Simulation summary

DFT (r2SCAN) run on Ba2Ni2Cu (Cmce) finished: formation energy = 0.08 eV/atom
DFT (r2SCAN) run on Pt2InBi (P-6m2) finished: formation energy = -0.46 eV/atom